PBEsol on HSE06 geometries run on a-SiO2 on (-201)-oriented β-Ga2O3, model's 3 O atoms bonded to three Ga and one Si in the amorphous SiO2 in a stack (remark: atoms' shifts narrowly missed their lab check; one small model of the interface; includes this model's interface dipole) finished: mean initial-state O 1s binding-energy shift (relative to the mean line inside the β-Ga2O3) = 0.47 eV, lowest initial-state O 1s binding-energy shift (relative to the mean line inside the β-Ga2O3) = 0.21 eV, highest initial-state O 1s binding-energy shift (relative to the mean line inside the β-Ga2O3) = 0.76 eV
DFT (r2SCAN) run on amorphous In-Zn-O with In:Zn = 1:3, 11 O atoms (those within 4 Å of the defect) at interstitial H (charge -1; as H on metal; nearest metals Zn at 1.7 Å, Zn at 1.7 Å, Zn at 2.6 Å, In at 3.0 Å and Zn at 3.1 Å) (remark: not checked against measurements; a learned potential made the glass; usually not the lowest form at this charge; includes a lasting rearrangement of the glass; without the cell's charged background, about 0.2 eV higher per unit of positive charge) finished: mean initial-state O 1s core-level shift (CLS) in binding energy vs. the same atoms without the defect = 0.08 eV
DFT (r2SCAN) run on am-InGaZnO4, 12 non-hydroxyl O atoms (those within 4 Å of the defect) at interstitial H (charge +1; as a hydroxyl; nearest metals In at 2.3 Å, Ga at 2.4 Å, In at 2.5 Å, Ga at 2.6 Å and Ga at 2.9 Å) (remark: not checked against measurements; a learned potential made the glass; without the cell's charged background, about 0.2 eV higher per unit of positive charge) finished: mean initial-state O 1s core-level shift (CLS) in binding energy vs. the same atoms without the defect = 0.13 eV
PBEsol on HSE06 geometries run on amorphous HfO2 on amorphous In2O3, model's 38 O atoms bonded to three Hf in the amorphous HfO2 in a stack (remark: atoms' shifts narrowly missed their lab check; one small model of the interface; includes this model's interface dipole) finished: mean initial-state O 1s BE shift vs. the mean line inside the a-In2O3 = -0.32 eV, min. initial-state O 1s CLS (vs. a-In2O3 interior average) = -0.77 eV, maximum initial-state O 1s binding energy minus the corresponding average inside the amorphous In2O3 = 0.14 eV
DFT (r2SCAN) run on amorphous In-Ga-Zn oxide (In:Ga:Zn = 1:1:2), 10 non-hydroxyl O atoms (those within 4 Å of the defect) at interstitial H (charge -1; as a hydroxyl; nearest metals Zn at 2.4 Å, Ga at 2.6 Å, Ga at 2.7 Å, Zn at 3.0 Å and Ga at 3.0 Å) (remark: not checked against measurements; a learned potential made the glass; metals trap two of the electrons, and in HSE06 such forms are almost never as stable as charge +1; without the cell's charged background, about 0.2 eV higher per unit of positive charge) finished: mean initial-state O 1s core-level shift (CLS) in binding energy vs. the same atoms without the defect = -0.17 eV
DFT (r2SCAN) run on a-InGaZnO (In:Ga:Zn = 2:1:1), 12 non-hydroxyl O atoms (those within 4 Å of the defect) at interstitial H (charge +1; as a hydroxyl; nearest metals Ga at 2.4 Å, In at 2.5 Å, Zn at 2.6 Å, In at 2.6 Å and Zn at 3.0 Å) (remark: not checked against measurements; a learned potential made the glass; without the cell's charged background, about 0.2 eV higher per unit of positive charge) finished: mean initial-state O 1s core-level shift (CLS) in binding energy vs. the same atoms without the defect = -0.05 eV
PBEsol on HSE06 geometries run on (0001) Al0.25Ga0.75N capped with Al2O3, model's 10 O atoms bonded to two Al and one Ga in the amorphous Al2O3 in a stack (remark: atoms' shifts narrowly missed their lab check; one small model of the interface; the glass has partly ordered) finished: mean initial-state O 1s BE shift vs. the mean line inside the a-Al2O3 = 0.15 eV, min. initial-state O 1s CLS (vs. a-Al2O3 interior average) = -0.37 eV, maximum initial-state O 1s binding energy minus the corresponding average inside the amorphous Al2O3 = 0.75 eV
DFT (r2SCAN) run on a-InGaZnO (In:Ga:Zn = 1:2:1), 16 non-hydroxyl O atoms (those within 4 Å of the defect) at an O vacancy holding two H (charge +2; as one H on metal and a hydroxyl; the missing O was bonded to 1 In, 2 Ga and 1 Zn; nearest metals Ga at 1.7 Å, Ga at 2.2 Å, In at 2.4 Å, Zn at 2.5 Å and Zn at 3.6 Å) (remark: not checked against measurements; a learned potential made the glass; without the cell's charged background, about 0.2 eV higher per unit of positive charge) finished: mean initial-state O 1s core-level shift (CLS) in binding energy vs. the same atoms without the defect = 0.07 eV
PBEsol on HSE06 geometries run on HfO2/SiO2 on Si(001) (model 2), model's 3 O atoms bonded to two Hf and one Si in the amorphous SiO2 on the channel's upper face in a stack (remark: atoms' shifts narrowly missed their lab check; one small model of the interface) finished: average initial-state O 1s core-level shift relative to the mean binding energy inside the amorphous SiO2 on the top surface of the channel = 0.20 eV, minimum initial-state O 1s BE shift vs. the mean BE inside a-SiO2 on the channel's top face = 0.04 eV, maximum O 1s BE shift without core-hole relaxation, w.r.t. the mean inside the a-SiO2 on the channel's top side = 0.40 eV
PBEsol on HSE06 geometries run on bilayer model 2 of a-SiO2 on top of a-InGaZnO4, model's 3 O atoms bonded to three In and one Ga in the amorphous InGaZnO4 in a stack (remark: atoms' shifts narrowly missed their lab check; one small model of the interface) finished: mean initial-state O 1s BE shift vs. the mean line inside the a-InGaZnO4 = 0.35 eV, min. initial-state O 1s CLS (vs. a-InGaZnO4 interior average) = 0.15 eV, maximum initial-state O 1s binding energy minus the corresponding average inside the amorphous InGaZnO4 = 0.74 eV
DFT (r2SCAN) run on amorphous In-Zn-O with In:Zn = 1:1, 15 non-hydroxyl O atoms (those within 4 Å of the defect) at an O vacancy holding two H (charge +2; as one H on metal and a hydroxyl; the missing O was bonded to 4 In; nearest metals In at 1.9 Å, In at 2.2 Å, In at 2.3 Å, In at 2.3 Å and Zn at 3.5 Å) (remark: not checked against measurements; a learned potential made the glass; without the cell's charged background, about 0.2 eV higher per unit of positive charge) finished: mean initial-state O 1s core-level shift (CLS) in binding energy vs. the same atoms without the defect = 0.15 eV
DFT (r2SCAN) run on amorphous In-Ga oxide (In:Ga = 3:1), 13 non-hydroxyl O atoms (those within 4 Å of the defect) at interstitial H (charge +1; as a hydroxyl; nearest metals In at 2.5 Å, In at 2.6 Å, In at 2.8 Å, In at 2.9 Å and In at 2.9 Å) (remark: not checked against measurements; a learned potential made the glass; without the cell's charged background, about 0.2 eV higher per unit of positive charge) finished: mean initial-state O 1s core-level shift (CLS) in binding energy vs. the same atoms without the defect = 0.16 eV
DFT (r2SCAN) run on a-InGaZnO (In:Ga:Zn = 10:1:1), 12 O atoms (those within 4 Å of the defect) at an O vacancy (charge 0; the missing O was bonded to 3 In; nearest metals In at 2.0 Å, In at 2.1 Å, In at 2.3 Å, In at 2.9 Å and Zn at 3.2 Å) (remark: not checked against measurements; a learned potential made the glass; it may ionize in a larger cell) finished: mean initial-state O 1s core-level shift (CLS) in binding energy vs. the same atoms without the defect = 0.06 eV
DFT (r2SCAN) run on amorphous In-Ga-Zn oxide (In:Ga:Zn = 2:3:1), 12 O atoms (those within 4 Å of the defect) at an O vacancy (charge +2; the missing O was bonded to 2 Ga and 1 Zn; nearest metals Zn at 1.6 Å, Ga at 2.4 Å, Ga at 2.7 Å, Zn at 3.5 Å and Ga at 3.5 Å) (remark: not checked against measurements; a learned potential made the glass; without the cell's charged background, about 0.2 eV higher per unit of positive charge) finished: mean initial-state O 1s core-level shift (CLS) in binding energy vs. the same atoms without the defect = 0.05 eV
DFT (r2SCAN) run on amorphous In-Ga-Zn oxide (In:Ga:Zn = 4:2:3), 17 O atoms (those within 4 Å of the defect) at an O vacancy holding one H (charge -1; as H on metal; the missing O was bonded to 1 In, 1 Ga and 2 Zn; nearest metals Zn at 1.6 Å, In at 2.0 Å, In at 2.2 Å, Zn at 2.3 Å and Ga at 3.0 Å) (remark: not checked against measurements; a learned potential made the glass; it may ionize in a larger cell; metals trap two of the electrons, and in HSE06 such forms are almost never as stable as charge +1; without the cell's charged background, about 0.2 eV higher per unit of positive charge) finished: mean initial-state O 1s core-level shift (CLS) in binding energy vs. the same atoms without the defect = -0.11 eV
DFT (r2SCAN) run on a-InGaZnO (In:Ga:Zn = 4:1:1), 10 O atoms (those within 4 Å of the defect) at an O vacancy (charge +2; the missing O was bonded to 3 In and 1 Ga; nearest metals In at 2.2 Å, In at 2.4 Å, Ga at 2.6 Å, In at 2.8 Å and In at 3.8 Å) (remark: not checked against measurements; a learned potential made the glass; without the cell's charged background, about 0.2 eV higher per unit of positive charge) finished: mean initial-state O 1s core-level shift (CLS) in binding energy vs. the same atoms without the defect = 0.21 eV